{"compound": "gas-phase reaction HfCl3(Me-amd) → HfCl3 + Me-amd", "system": "Me-amd: N,N'-dimethylacetamidinato", "method": "ωB97M(2)//PBE0-D3(BJ)", "remark": "not checked against measurements", "ΔH_diss(298 K) of the bond [kJ mol⁻¹]": 503.3}
{"compound": "gas-phase reaction SnH3(OMe) → SnH2(OMe) + H", "method": "PBE0-D3(BJ)", "ΔH_diss(298 K) of the bond [kJ mol⁻¹]": 296.7, "entropy of reaction at 298 K and 1 bar [J/(mol K)]": 121}
{"compound": "gas-phase reaction NbCl5(PMe3) → NbCl5 + PMe3", "method": "ωB97M-V//PBE0-D3(BJ)", "remark": "not checked against measurements", "ΔH_diss(298 K) of the bond [kJ mol⁻¹]": 126.4, "Gibbs free energy change of the reaction at 298 K and 1 bar [kJ mol⁻¹]": 79, "Gibbs free energy change of the reaction at 500 K and 1 bar [kJ mol⁻¹]": 46, "Gibbs free energy change of the reaction at 700 K and 1 bar [kJ mol⁻¹]": 14}
{"compound": "the gas-phase reaction GeCl2(OiPr)2 → GeCl(OiPr)2 + Cl", "method": "r2SCAN-D4//PBE0-D3(BJ)", "ΔH_diss(298 K) of the bond [kJ mol⁻¹]": 380.1}
{"compound": "gas-phase reaction V(NtBu)(NMe2)3 → V(NtBu)(NMe2)2 + NMe2", "method": "CCSD(T)//PBE0-D3(BJ)", "remark": "not checked against measurements", "ΔH_diss(298 K) of the bond [kJ mol⁻¹]": 308.8}
{"compound": "the gas-phase reaction InH2Et → InHEt + H", "method": "ωB97M-V//PBE0-D3(BJ)", "remark": "not checked against measurements", "ΔH_diss(298 K) of the bond [kJ mol⁻¹]": 300.7, "Gibbs free energy change of the reaction at 298 K and 1 bar [kJ mol⁻¹]": 267, "Gibbs free energy change of the reaction at 500 K and 1 bar [kJ mol⁻¹]": 243, "Gibbs free energy change of the reaction at 700 K and 1 bar [kJ mol⁻¹]": 219}
{"compound": "gas-phase reaction SbMe2(hmds) → SbMe2 + hmds", "system": "hmds: bis(trimethylsilyl)amido", "method": "r2SCAN-D4//PBE0-D3(BJ)", "remark": "not checked against measurements", "ΔH_diss(298 K) of the bond [kJ mol⁻¹]": 258.9}
{"compound": "gas-phase reaction Si(CH2tBu)F3 → SiF3 + CH2tBu", "method": "r2SCAN-D4//PBE0-D3(BJ)", "ΔH_diss(298 K) of the bond [kJ mol⁻¹]": 380.7}
{"compound": "gas-phase reaction IrCp(CO)(SMe2) → IrCp(CO) + Me2S", "method": "r2SCAN-D4//PBE0-D3(BJ)", "remark": "not checked against measurements; a ground state's spin is unsure", "ΔH_diss(298 K) of the bond [kJ mol⁻¹]": 205.2}
{"compound": "gas-phase reaction MoF(OH)4 → Mo(OH)4 + F", "method": "CCSD(T)//PBE0-D3(BJ)", "ΔH_diss(298 K) of the bond [kJ mol⁻¹]": 446.9}
{"compound": "gas-phase reaction Si(NMe2)3 → Si(NMe2)2 + NMe2", "method": "ωB97M(2)//PBE0-D3(BJ)", "remark": "not checked against measurements", "ΔH_diss(298 K) of the bond [kJ mol⁻¹]": 189.7}
{"compound": "gas-phase reaction Si(OMe)3(Me-amd) → Si(OMe)3 + Me-amd", "system": "Me-amd: N,N'-dimethylacetamidinato", "method": "r2SCAN-D4//PBE0-D3(BJ)", "remark": "not checked against measurements", "ΔH_diss(298 K) of the bond [kJ mol⁻¹]": 393.6}